Calculated properties

At the PBEsol level, rhombohedral WPd4 in R-3m, #166 shows an elastic constant C33 of 396.9 GPa, an elastic constant C44 of 68.68 GPa, a Poisson's ratio (Hill average) of 0.395, a longitudinal speed of sound in a polycrystal of 4.612 km/s, a transverse speed of sound in a polycrystal of 1.919 km/s and an elastic Debye temperature of 263.6 K.
According to SevenNet-0 (machine-learned potential), hexagonal Ni7Pb in P-6m2, #187 has a formation energy of 0.15 eV/atom.
At the r²SCAN level, tetragonal zircon BiVO4 in I4_1/amd, #141 (ε_biax = +1.2% in the (001) plane) (remark: doubtful) shows an electron effective mass of 1.45 m_e.
According to CHGNet 0.3.0 (machine-learned potential), Pu2Co in P-62m (+1.2% biaxial strain in the (0001) plane) has an energy relative to the unstrained cell of 1.355 meV/atom and a mean in-plane stress, positive in tension of 0.692 GPa.
At the TM level, tetragonal Au2InSn in P4/mmm, #123 shows a formation energy of -0.07 eV/atom.
According to HSE06, monoclinic La3Cu2Zn4 in C2/m, #12 has a volume of 22.4 Å³/atom.
Measurements on CuBr (F-43m) find a = 5.691 Å (sphalerite, 298 K) and a density of 5.132 g/cm³ (γ, 289 K, pycnometry). According to r²SCAN, gamma-CuBr in F-43m has a lattice constant a of 5.656 Å, a density of 5.265 g/cm³ and a mean distance to the nearest neighbour of 2.449 Å.
At the r²SCAN level, tetragonal PdZnIn4 in P4/mmm, #123 shows a formation energy of -0.26 eV/atom.
According to r²SCAN+rVV10, NbMn2Te6 in C2/m (+0.8% biaxial strain in the (010) plane) has a magnetic moment of 0.54 μB/atom.
According to MACE-MPA-0 (machine-learned potential), orthorhombic TiNi2Si6 in Immm, #71 (ε_biax = -1% in the (010) plane) has an energy relative to the unstrained cell of 1.109 meV/atom and a mean in-plane stress, positive in tension of -1.267 GPa.
At the MACE-MPA-0 (machine-learned potential) level, trigonal BaRhSbO6 in P-31c, #163 shows a bulk modulus of 79 GPa.
At the MGGAC level, tetragonal ordered Hf0.5Ti0.5Zr2Si2 in P4/m, #83 shows a calculated band gap of 0.00 eV.
According to r²SCAN, monoclinic ordered In0.125Ga0.375Al0.5As in C2, #5 has a hole mass (harmonic mean over directions) of 0.193 m_e.
According to r²SCAN, hexagonal K4Na2SbBi in P-6m2, #187 (-2.4% axial strain in the [1-100] direction) has a volume of 38.0 Å³/atom.
At the r²SCAN level, tetragonal AlNbC2 in P4/mmm, #123 shows a calculated band gap of 0.00 eV.
According to EAM (force field), orthorhombic Ti5MoFe6 in Immm, #71 has a volume of 14.0 Å³/atom.
According to PBEsol, In3GaSb4 in I-42m (+2% uniaxial strain along [110], other dimensions held) has an energy relative to the unstrained cell of 3.007 meV/atom and a uniaxial stress, positive in tension of 1.492 GPa.
According to LDA, cubic BaFeO3 in Pm-3m, #221 (+1.2% axial strain in the [001] direction) has a density of states within about 0.2 eV of the Fermi level of 0.234 states/eV per atom, a spin polarisation near the Fermi level of -18.81 % and a largest spin moment on one atom of 2.856 μB.
At the GAM level, PtCu5Al4 in P3m1 (remark: doubtful) shows a density of states within about 0.2 eV of the Fermi level of 0.322 states/eV per atom.
At the HSE06 level, Ta2Nb2Ir5 in Immm shows a density of states within about 0.2 eV of the Fermi level of 0.311 states/eV per atom.
According to HSE12s, orthorhombic ordered Mg3PdAl0.5Ga0.5 in Pmm2, #25 (uniaxially strained by +1% along [010], zero transverse strain) (remark: doubtful) has an energy relative to the unstrained cell of 0.517 meV/atom.
According to MACE-MPA-0 (machine-learned potential), rhombohedral Al4BN4As in R3m, #160 has a volume of 12.1 Å³/atom.
At the HSE12s level, monoclinic Ba2Mg2Sb3 in C2/m, #12 shows a calculated smallest direct gap of 0.723 eV.
According to HSE06+D3, triclinic C8H7BrSe2 in P-1, #2 has a volume of 13.5 Å³/atom.
According to r²SCAN, LaNiNb2O7F in P4/mmm has a magnetic moment of 0.17 μB/atom.
At the HSE06 level, trigonal Ba2MnO3 in P-3m1, #164 (pressurized to 16 GPa) shows a magnetic moment of 0.83 μB/atom.
Experimentally, unstrained Si (phase not stated) has a smallest direct gap of 3.4 eV (4.2 K, at the Γ point). At the r²SCAN level, monoclinic Si in C2/m, #12 (ε_biax = +3.6% in the (010) plane) shows a calculated smallest direct gap of 1.166 eV.
According to TM, orthorhombic Ag5Al6 in Immm, #71 (constrained to the Ir5Al6 lattice) has a density of states within about 0.4 eV of the Fermi level of 0.235 states/eV per atom.
At the rev-vdW-DF2 level, Sn2ZnCdTe4 in P3m1 (+1% biaxial strain in the (0001) plane) shows an energy relative to the unstrained cell of 1.062 meV/atom and a mean in-plane stress, positive in tension of 0.531 GPa.
According to r²SCAN, LaInHgS3 in Cmcm has a volume of 28.4 Å³/atom.
At the MACE-MPA-0 (machine-learned potential) level, tetragonal Pt4Ag3Sn in I4/mmm, #139 shows a formation energy of -0.13 eV/atom.
According to r²SCAN+D3(BJ)-ATM, triclinic C10H5ClO3 in P-1, #2 (pressurized to 6 GPa) has a calculated smallest direct gap of 2.544 eV.